MnNiF6 (R-3): theory against experiment

Lattice constant c. Calculations give 13.15 Å with r2SCAN and 13.05 Å with PBEsol. In the lab it is 13.17 Å (LiSbF6 type).

Lattice constant a. Calculations give 4.904 Å with r2SCAN and 4.949 Å with PBEsol. Experiment gives 4.91 Å (LiSbF6 type).

Curie-Weiss temperature. Calculations give 60 K with r2SCAN+U and 60 K with r2SCAN+U fit to orders. Experiment gives 44 K (LiSbF6 type).

Net moment. Calculations give 0.625 μB/atom with PBEsol, 0.625 μB/atom with LDA+U, 0.625 μB/atom with TASK, 0.625 μB/atom with HSE06, 0.625 μB/atom with r2SCAN+U, 0.625 μB/atom with sX-LDA, 0 μB/atom with PBE, 0.625 μB/atom with r2SCAN+U+rVV10, 0.625 μB/atom with PBEsol+SOC, 0.625 μB/atom with r2SCAN+rVV10, 0.625 μB/atom with revPBE0, 0.623 μB/atom with BLYP, 0.625 μB/atom with r2SCAN and 0.625 μB/atom with vdW-DF2. Experiment gives 0.569 μB (saturation moment per atom, LiSbF6 type, 4.2 K, magnetization vs 1/H).

Curie temperature. Calculations give 45 K with r2SCAN+U fit to orders, Monte Carlo and 45 K with r2SCAN+U. In the lab it is 39 K (ordered VF3 type).